DFT results

- CsZr14S12 [Cmmm], He_i center: DFT (r2SCAN) binding energy of a single interstitial He atom -0.03 eV, relaxation volume Ω_rel of an interstitial helium atom 0.9 Å^3, net cell magnetic moment change ΔM for one added He atom 0.00 μB
- Ba2Zr7O16 [R-3], interstitial He: DFT (r2SCAN) (remark: in a cell of 25 atoms) binding energy of a single interstitial He atom -0.84 eV, relaxation volume Ω_rel of an interstitial helium atom 2.2 Å^3
- Zr11C8 [C2/m], He_i center: DFT (r2SCAN) binding energy of a single interstitial He atom -0.61 eV, relaxation volume Ω_rel of an interstitial helium atom 1.9 Å^3, net cell magnetic moment change ΔM for one added He atom -0.07 μB
- Sc4MgRu6As6 [Im-3m], He_i center: DFT (r2SCAN) (remark: in a cell of 17 atoms) binding energy of a single interstitial He atom -1.94 eV, relaxation volume Ω_rel of an interstitial helium atom 6.9 Å^3
- RbTaN2 [Pna21], He_i center: DFT (r2SCAN) binding energy of a single interstitial He atom -0.63 eV, relaxation volume Ω_rel of an interstitial helium atom 6.4 Å^3, net cell magnetic moment change ΔM for one added He atom 0.00 μB
- Pd5ZnAl5 [P3m1], interstitial He: DFT (r2SCAN) (remark: in a cell of 33 atoms) binding energy of a single interstitial He atom -1.26 eV, relaxation volume Ω_rel of an interstitial helium atom 3.9 Å^3
- Ca2Ta8C9 [R-3m], interstitial He: DFT (r2SCAN) binding energy of a single interstitial He atom -1.30 eV, relaxation volume Ω_rel of an interstitial helium atom 5.0 Å^3, net cell magnetic moment change ΔM for one added He atom 0.00 μB
- Lu2Hf2N [P-3m1], He_i center: DFT (r2SCAN) binding energy of a single interstitial He atom -2.07 eV, relaxation volume Ω_rel of an interstitial helium atom 6.7 Å^3, net cell magnetic moment change ΔM for one added He atom -0.64 μB
- FePtP6 [C2/m], He_i center: BEEF-vdW (remark: in a cell of 16 atoms) binding energy of a single interstitial He atom -0.13 eV, relaxation volume Ω_rel of an interstitial helium atom 1.0 Å^3
- Y3Th5Co5Si9 [Amm2], He_i center: DFT (r2SCAN) binding energy of a single interstitial He atom -0.38 eV, relaxation volume Ω_rel of an interstitial helium atom 1.7 Å^3, net cell magnetic moment change ΔM for one added He atom -1.37 μB
- platinum monosilicide [I4/mcm], He_i center: DFT (r2SCAN) binding energy of a single interstitial He atom -0.16 eV, relaxation volume Ω_rel of an interstitial helium atom 0.8 Å^3, net cell magnetic moment change ΔM for one added He atom 0.00 μB
- Ni2IrGa3 [Cmmm], He_i center: DFT (r2SCAN) (remark: in a cell of 18 atoms) binding energy of a single interstitial He atom -0.88 eV, relaxation volume Ω_rel of an interstitial helium atom 2.1 Å^3